Si0.5Ge0.5(100)-(2×1), with one Cl on each dimer atom, surface Ge atom (bonded to 2 Cl, Si and Ge; 2.1 Å below the adsorbate-free surface's top heavy atom) beside intact adsorbed O2, coverage 0.82 per nm² by r2SCAN on r2SCAN+rVV10 geometries (remark: one random arrangement of the alloy; at best metastable, as a reacted form is lower; a bond of the surface opens) -> ground-state QTAIM charge of Ge 0.59 e
diamond-cubic Ge (No. 227), complex formed by substitutional In and a F interstitial defect (In_Ge–Fᵢ), at the measured lattice, charge 0, atom: Ge with 1 F at 1.85 Å and 3 Ge at 2.42 to 2.43 Å, 1.8 Å from the defect by r²SCAN -> Ge Bader charge q (ground state) 0.45 e, defect-induced change in the Bader charge on germanium 0.45 e
NiSi (No. 62), Ge dopant on a Si site (Ge_Si), structure type: MnP, supercell size: 96 sites by r²SCAN -> Bader charge on Ge 0.23 e, minimum Ge-Ni distance 2.31 Å, coordination number of Ge 6, relaxation volume ΔV_rel 2.8 Å3, minimum elastic dipole eigenvalue P_min 3.0 eV, intermediate eigenvalue of the elastic dipole tensor 3.0 eV
amorphous HfO₂ with 6.7 OH groups/nm², Ge atom (bonded to 4 Cl, and to 2 O of the surface) of intact adsorbed GeCl4, areal coverage of 0.84 per square nanometer by r2SCAN on r2SCAN+rVV10 geometries (remark: one small patch, and a learned potential made the glass; at best metastable, as a reacted form is lower) -> ground-state QTAIM charge of Ge 2.13 e, Bader charge of Ge with the core hole (hole charge included) 2.16 e, Bader electrons gained by the adsorbate upon core-hole creation (overestimates the charge transfer) 0.28